ωB97M-V/C-PCM//B3LYP-D4 run on H3PO4-promoted aqueous-phase hydrolysis of the Si-N linkage in the Si(CH2SiH3)(OH)2-NHSiH3 cluster representing SiCN, extra explicit waters: 3, etchant: 1 M, mechanism: associative (remark: this method missed its lab check; the change with temperature is unreliable; ωB97M-V's Si-N barriers are far below those from measured etch rates) finished: log10 of the Eyring rate per bond in s⁻¹ (80 °C, 1 mol/L of etchant) = 4.4, log10 of the Eyring rate per bond in s⁻¹ (160 °C, 1 mol/L of etchant) = 4.0
r2SCAN run on baddeleyite (zirconium(IV) oxide), C substituting for O, charge +3, at a 3-fold site of O, C1 symmetry, local vibrational mode: the 2nd highest of 2, mainly a stretch of O-C (remark: its lab check passed, but had no case like this) finished: isotope shift of the harmonic wavenumber (¹³C in place of ¹²C at the defect's C) = -23.9 cm-1, isotope shift of the harmonic wavenumber (¹⁸O in place of ¹⁶O at an O 1.40 Å from the defect's C) = -15.0 cm-1
LDA run on Mg/Hf co-substituted wurtzite GaN with cation-site fractions of 8.33% Mg and 8.33% Hf, (0001) film, in-plane biaxial strain -2%, a single quasi-random Ga40Mg4Hf4N48 configuration (remark: not checked against measurements) finished: longitudinal sound speed along c at open circuit = 7.53 km/s
HSE06 run on InGaZnO4 [P2/m], Tc on Ga's site, Ga and Zn ordered in rows, charge +2, spin 1, about Cs symmetry, nucleus: O with 1 Tc at 1.94 Å and 3 In at 2.25 to 2.31 Å, 1.94 Å from the atom with the most spin finished: net p spin on the atom (in its PAW sphere) = 0.066 electrons
r2SCAN+rVV10 run on HexSH adsorbed on amorphous Al2O3 with 7.2 OH per nm², coverage 0.45 per nm², intact (remark: one small patch, and a learned potential made the glass; the surface is metastable, as it has a lower form) finished: deformation energy of the surface = 0.31 eV, deformation energy of the adsorbate = 0.02 eV, interaction energy of the deformed adsorbate and surface = -1.42 eV, nonlocal dispersion term of the adsorption energy = -0.50 eV
HSE06 on r2SCAN geometries run on In-Ga-O in the amorphous phase (In:Ga at. ratio 3:1), In atom (bonded to 5 O; 3.79 Å from the defect) at interstitial H (charge -1; as a hydroxyl; nearest metals Ga at 2.5 Å, In at 2.6 Å, In at 2.9 Å, Ga at 3.0 Å and In at 3.1 Å) (remark: such values missed their lab check, which had only other elements; a learned potential made the glass; metals trap two of the electrons, and in HSE06 such forms are almost never as stable as charge +1) finished: quadrupole coupling C_Q of ¹¹⁵In = 144 MHz
HSE06-D3(BJ)//r2SCAN+rVV10 run on a-TiO2 (4.1 OH/nm²), reaction O-H* + Ru(EtCp)2 → O-Ru(EtCp)* + EtCpH (Ru(EtCp)2 = bis(ethylcyclopentadienyl)ruthenium) at a full inhibitor layer of pyridine (bound by pyridine + H* → C5H6N*; 1.4 per nm²), less one molecule per cell,, 1.46 nm² surface unit cell (remark: not checked against measurements; one patch of a glass that a learned potential made) finished: transition-state energy (relative to the separated reactants) = 0.90 eV, activation barrier (from the adsorbed state) = 2.03 eV, shift of the transition-state energy by the inhibitor (inhibited less uninhibited surface, each at its best site) = 0.56 eV, reaction energy (from the separated reactants to the adsorbed products) = 0.19 eV, reaction energy (from the separated reactants to the separated products) = 1.15 eV
rev-vdW-DF2 run on formation of Al(N(CH3)2)2* and acac* from (acac)Al(N(CH3)2)2* on NiAl(110) terminated by both Al and Ni atoms, acac: acetylacetonate (remark: this method puts whole depositions too far uphill) finished: reaction energy (each species adsorbed separately) = 0.59 eV
scalar-relativistic r2SCAN run on an isolated pair of neutral Li and Au atoms, lowest electronic state found, positive if the Au end is positive finished: dipole moment (1.5 Å apart) = -3.99 D, dipole moment (1.6 Å apart) = -4.10 D, dipole moment (1.8 Å apart) = -4.52 D
optB88-vdW//rev-vdW-DF2 run on rhombohedral ScCl (scandium(I) chloride) [R-3m, #166] (remark: not checked against measurements; open d shells are described poorly without a U) finished: harmonic enthalpy of formation at 298 K (from solid Sc and Cl2 gas at 1 bar) = -1.627 eV/atom
LDA run on lanthanum-doped Ga0.75Sc0.25N, rocksalt phase, doping level 2.08% of cation sites, cell and ions relaxed to zero stress, single Ga35Sc12LaN48 SQS cell (remark: the same calculation in r2SCAN+rVV10 missed its lab check) finished: energy relative to the wurtzite phase = 452.6 meV per formula unit
r2SCAN+rVV10 run on clean Si(001)-(2×1), reaction AsH2C(CH3)3(g) → AsHC(CH3)3* + H* (dissociative adsorption) at neighbouring atoms of two dimers in one row (bare Ge and bare Ge), surface cell area 2.36 nm² (remark: the path was followed in a higher electronic state) finished: zero-point correction to the reaction energy (from the separated reactants to the product) = 0.01 eV
transition-state theory on rev-vdW-DF2//r2SCAN+rVV10 (no better than guessing on published processes) run on bare Cu(111) versus β-Si3N4(0001) with 6.0 OH and 6.0 NH per nm², initial uptake of tetrakis(ethylmethylamido)hafnium with no inhibitor, partial pressure of the precursor: 10 Pa (remark: this method missed its lab check on sticking probabilities; first steps on ideal surfaces, not a film's selectivity; the slab has a lower form; this approach missed its lab check on selectivity; uptake on Cu(111) may be too high; uptake on hydroxylated Si3N4 may be too high) finished: log10 of the uptake rate on Cu(111) over that on hydroxylated Si3N4 (150 °C) = 0.0, log10 of the uptake rate on Cu(111) over that on hydroxylated Si3N4 (250 °C) = -0.4, log10 of the uptake rate on Cu(111) over that on hydroxylated Si3N4 (350 °C) = -1.4
r2SCAN+rVV10 run on wurtzite AlN with Ga on 12.5% of the cation sites and La on 12.5% of the cation sites, stress-free, one quasi-random Al36Ga6La6N48 cell finished: mean Born effective charge of Al (perpendicular to c) = 2.60 e, mean Born effective charge of Al (along c) = 2.74 e, mean Born effective charge of La (perpendicular to c) = 3.85 e, mean Born effective charge of La (along c) = 3.84 e, mean Born effective charge of Ga (perpendicular to c) = 2.63 e, mean Born effective charge of Ga (along c) = 2.85 e
r2SCAN+rVV10 run on rutile-structured TiO2 with Ti-site co-substitution of 2 In and 2 Ta per 8-f.u. supercell, lowest arrangement found, stress-free, space group Ima2, the ideal rutile cell's axes a ≤ b (remark: not checked against measurements; undoped rutile TiO2 comes out much too soft; includes local shifts around the defects) finished: mean polar displacement of Ti along a = 0.000 Å, mean polar displacement of Ti along b = 0.000 Å, mean polar displacement of Ti along c = 0.057 Å, ionic polarization from formal charges = 9.4 μC/cm²
RPBE + defect scattering theory run on monoclinic CuAl [C2/m, #12], Ru substituting for Cu, Wyckoff position 2a of Cu, monoclinic cell with β = 125° (remark: not checked against measurements) finished: residual resistivity in the dilute limit (averaged over directions) = 10.9 μΩ cm per at.%
HSE06 ΔSCF on r2SCAN+rVV10 geometries run on hydroxylated (-111) face of monoclinic-phase HfO2 bearing 2.3 terminal and 2.3 bridging OH groups per square nanometer, Cl atom (in Cl3Zr; bonded to Zr, and to Hf of the surface; one of 2 alike) of reacted ZrCl4 (split into Cl3Zr (on Hf and O) and Cl (on Hf)), adsorbed at a surface density of 0.76 × 10¹⁴ per cm² (remark: not checked against measurements; other products may be lower) finished: core-level Cl 2p3/2 binding-energy shift (relative to Cl bonded to Zr in gaseous ZrCl4) = -2.22 eV
optB88-vdW//r2SCAN+rVV10 run on a-SiO2 (4.1 OH/nm²), reaction O-H* + MoCp2H2 → O-MoH(C5H5)2* + H2 (MoCp2H2 = bis(cyclopentadienyl)dihydridomolybdenum), 1.45 nm² surface unit cell (remark: r2SCAN+rVV10 missed its lab check on barriers; a higher saddle may lie on the way; one patch of a glass that a learned potential made; the reference surface relaxed to a lower form; the slab has a lower form; the surface rearranged as it relaxed) finished: transition-state energy (relative to the separated reactants) = -0.17 eV
ωB97M-V//ωB97X-D3(BJ) run on dissociation of an isolated GeF2(NH2)2 molecule into GeF(NH2)2 and F⁻ upon capture of a free electron (remark: not checked against measurements) finished: thermochemical threshold energy at 0 K = 2.21 eV
a collision-limit estimate on ωB97M-V//PBE0-D3(BJ) run on gas-phase reaction RhCp(C2H4)(CO) → RhCp(CO) + C2H4 (remark: not checked against measurements; a ground state's spin is unsure) finished: log10 of an upper bound on the high-pressure rate constant in s⁻¹ (200 °C) = -2.0, log10 of an upper bound on the high-pressure rate constant in s⁻¹ (300 °C) = 1.6, log10 of an upper bound on the high-pressure rate constant in s⁻¹ (400 °C) = 4.1
r2SCAN+rVV10 on rev-vdW-DF2 geometries run on single Ir atom on freestanding 1H-NbS2 monolayer with one S vacancy in the top S layer (remark: not checked against measurements; from below, a trap on the path costs more to leave; noisy, as this method makes the sheet falsely magnetic) finished: barrier to pass through the sheet from where it lands (from above) = 2.02 eV, barrier to pass through the sheet from where it lands (from below) = 1.17 eV
r2SCAN with HSE06 band edges run on cubic strontium titanium trioxide [Pm-3m, #221], H interstitial, μ_i = μ_i(pure element) for every species (remark: a lower state may be missing; not checked against measurements) finished: formation energy with Fermi level in mid gap = -0.39 eV, most stable charge with Fermi level in mid gap = 1 e
HISS run on Ge (germanium), substitutional Rh impurity, spin state with total moment 0 μB for defect charge +1 and 1 μB for defect charge 0 (remark: such values missed their lab check) finished: vertical emission energy if radiative (electron capture at charge +1) = 0.58 eV, vertical photoionization energy (electron release from charge 0) = 0.86 eV, vertical emission energy if radiative (hole capture at charge 0) = 0.20 eV, vertical photoionization energy (hole release from charge +1) = 0.48 eV
LAK on r2SCAN geometries run on amorphous Ga2O3, Ga atom (neighbours O at 1.87, 2.01, 2.04 and 2.05 Å; H at 1.52 Å; nearest metal Ga at 3.10 Å; 1.52 Å from the defect) at an O vacancy holding two H (charge 0; as two H on metals; the missing O was bonded to 3 Ga; nearest metals Ga at 1.8 Å, Ga at 1.8 Å, Ga at 2.5 Å, Ga at 3.1 Å and Ga at 3.5 Å) (remark: such values missed their lab check; a learned potential made the glass) finished: quadrupole coupling C_Q of ⁷¹Ga = -40.6 MHz, field-gradient asymmetry η = 0.47
r2SCAN-D4//ωB97X-D3(BJ) run on Cl-loss channel forming Sn(NH2)⁻ in DEA to gaseous SnCl(NH2) (remark: not checked against measurements) finished: thermochemical threshold energy at 0 K = 3.45 eV
r2SCAN+rVV10//rev-vdW-DF2 run on conversion of adsorbed C5H4Et and one O adatom into the adsorbates cyclo[C(CH2CH2)CHCHCHCH] and OH on Mo(110) (remark: not checked against measurements) finished: reaction energy (each species adsorbed separately) = 0.50 eV
ωB97X-D3(BJ) run on TS of the addition channel leading to Ru(OH)2F4 in the gas-phase reaction of RuOF4 with H2O, S = 0 pathway (remark: spin-contaminated) finished: H-O distance (breaking bond) = 1.34 Å, H-O Mayer bond order (breaking bond) = 0.33, Ru-O distance (forming bond) = 2.00 Å, Ru-O Mayer bond order (forming bond) = 0.81, H-O distance (forming bond) = 1.14 Å, H-O Mayer bond order (forming bond) = 0.58
rev-vdW-DF2//r2SCAN+rVV10 run on W(110) with 0.9 F/nm² on the terrace, etch step *WF2 + *F → WF3(g) (the W is an adatom, and takes F from the terrace), surface unit cell of 1.13 nm² (remark: not checked against measurements; a higher saddle may lie on the way; the open-shell product is less sure) finished: overall barrier (largest rise from any state to a later one, desorption included) = 5.46 eV
harmonic transition-state theory on optB88-vdW//rev-vdW-DF2 run on CH3CH2CH* → CH3CH2C* + H* on the Al-terminated Al3Ta(110) surface (remark: the same calculation in rev-vdW-DF2 missed its lab check on barriers) finished: log10 of the forward rate constant in s⁻¹ (200 °C) = 4.6, log10 of the forward rate constant in s⁻¹ (300 °C) = 6.1, log10 of the forward rate constant in s⁻¹ (400 °C) = 7.2, log10 of the backward rate constant in s⁻¹ (300 °C, per site at unit coverages) = 10.0
ωB97X-D3(BJ) run on gaseous WCp(CO)(NO), name: carbonyl(cyclopentadienyl)(nitrosyl)tungsten (remark: a ground state's spin is unsure) finished: zero-point energy = 2.771 eV
ωB97M-V//ωB97X-D3(BJ) run on the gas-phase dissociation Se(OH)(OEt)⁺ → Se(OH)⁺ + OEt (remark: not checked against measurements; a structure keeps a stray imaginary mode) finished: dissociation energy at 0 K = 3.16 eV
CCSD(T)//ωB97X-D3(BJ) run on gas-phase dissociative electron attachment e⁻ + RuCpCl → RuCp + Cl⁻ (remark: not checked against measurements; some of this molecule's thresholds have a large triples correction) finished: thermochemical threshold energy at 0 K = 1.55 eV